{"compound": "RhRb4SbCl12", "space_group": "P4/mmm", "method": "r2SCAN+rVV10", "electron density of states mass [m_e]": 1.0, "effective density of conduction states at 300 K [per cm³]": 2.5e+19, "distance to the next conduction band [eV]": 2.02, "hole mass [m_e]": 3.2, "hole density of states mass [m_e]": 4.3, "effective density of valence states at 300 K [per cm³]": 2.2e+20}
{"compound": "HgCa2NaF8", "space_group": "Pmmm", "method": "r2SCAN", "electron density of states mass [m_e]": 17, "effective density of conduction states at 300 K [per cm³]": 1.8e+21, "distance to the next conduction band of its spin [eV]": 4.23, "hole mass [m_e]": 3.1, "hole density of states mass [m_e]": 13, "effective density of valence states at 300 K [per cm³]": 1.2e+21}
{"compound": "CaSrLi2Br6", "space_group": "R3", "method": "r2SCAN+rVV10", "electron density of states mass [m_e]": 0.36, "effective density of conduction states at 300 K [per cm³]": 5.4e+18, "distance to the next conduction band [eV]": 0.76, "hole mass [m_e]": 2.8, "hole density of states mass [m_e]": 3.3, "effective density of valence states at 300 K [per cm³]": 1.5e+20}
{"compound": "MgNaCsO2", "space_group": "C2/c", "method": "r2SCAN", "electron density of states mass [m_e]": 0.35, "effective density of conduction states at 300 K [per cm³]": 5.3e+18, "distance to the next conduction band [eV]": 1.15, "hole mass [m_e]": 4.6, "hole density of states mass [m_e]": 9.3, "effective density of valence states at 300 K [per cm³]": 7.2e+20}
{"compound": "BiTlCs2F6", "space_group": "Fm-3m", "method": "r2SCAN", "electron density of states mass [m_e]": 1.2, "effective density of conduction states at 300 K [per cm³]": 3.5e+19, "distance to the next conduction band [eV]": 0.00, "hole mass [m_e]": 0.42, "hole density of states mass [m_e]": 0.41, "effective density of valence states at 300 K [per cm³]": 6.6e+18}
{"compound": "Tl3PaV2Te6", "space_group": "C2/m", "method": "r2SCAN+rVV10", "electron density of states mass [m_e]": 4.8, "effective density of conduction states at 300 K [per cm³]": 2.6e+20, "distance to the next conduction band of its spin [eV]": 0.10, "distance to the conduction bottom of the other spin [eV]": 0.26, "hole mass [m_e]": 2.7, "hole density of states mass [m_e]": 4.1}
{"compound": "NiC2N2H4S4", "space_group": "P2_1/c", "method": "r2SCAN+rVV10", "electron density of states mass [m_e]": 6.4, "effective density of conduction states at 300 K [per cm³]": 4e+20, "distance to the next conduction band [eV]": 0.00, "hole density of states mass [m_e]": 22, "effective density of valence states at 300 K [per cm³]": 2.5e+21, "distance to the next valence band [eV]": 0.00}
{"compound": "Li3CrH7", "space_group": "Cm", "method": "r2SCAN", "electron density of states mass [m_e]": 3.0, "effective density of conduction states at 300 K [per cm³]": 1.3e+20, "distance to the next conduction band of its spin [eV]": 0.22, "hole mass [m_e]": 38, "hole density of states mass [m_e]": 38, "effective density of valence states at 300 K [per cm³]": 6e+21}
{"compound": "WMgEu2O6", "space_group": "I4/m", "method": "r2SCAN", "electron density of states mass [m_e]": 2.5, "effective density of conduction states at 300 K [per cm³]": 9.8e+19, "distance to the next conduction band of its spin [eV]": 0.00, "distance to the conduction bottom of the other spin [eV]": 0.15, "hole mass [m_e]": 34, "hole density of states mass [m_e]": 25}
{"compound": "Cs2VF4", "space_group": "I4/mmm", "method": "r2SCAN+U", "electron density of states mass [m_e]": 0.46, "effective density of conduction states at 300 K [per cm³]": 7.9e+18, "distance to the next conduction band of its spin [eV]": 0.36, "distance to the next valence band of its spin [eV]": 0.00}
{"compound": "α-Zn3BO7P", "method": "r2SCAN", "electron density of states mass [m_e]": 0.45, "effective density of conduction states at 300 K [per cm³]": 7.5e+18, "distance to the next conduction band [eV]": 2.33, "hole mass [m_e]": 2.3, "hole density of states mass [m_e]": 4.5, "effective density of valence states at 300 K [per cm³]": 2.4e+20}
{"compound": "C10H10N2S6Zn", "space_group": "C2/c", "method": "r2SCAN+rVV10", "electron density of states mass [m_e]": 3.6, "effective density of conduction states at 300 K [per cm³]": 1.7e+20, "distance to the next conduction band [eV]": 0.00, "hole mass [m_e]": 9.9, "hole density of states mass [m_e]": 8.7, "effective density of valence states at 300 K [per cm³]": 6.4e+20}